Calculated properties

Formula, System, Functional, Remark, Result
clean Mo(110), "reaction pyridine → C5H4N* + H* (by C-H scission), 1.12 nm² surface unit cell", rev-vdW-DF2//r2SCAN+rVV10, r2SCAN+rVV10 missed its lab check on barriers, activation energy from the adsorbed state 0.76 eV; transition-state energy relative to the separated reactants -2.10 eV
reaction cyclo[C(CH(CH3)2)CHCH2C(CH3)CHCH]* → cymene* + H* on Ru(10-15), cymene: p-cymene, optB88-vdW//rev-vdW-DF2, the same calculation in rev-vdW-DF2 missed its lab check, energy barrier for the surface reaction from the adsorbed initial state 0.53 eV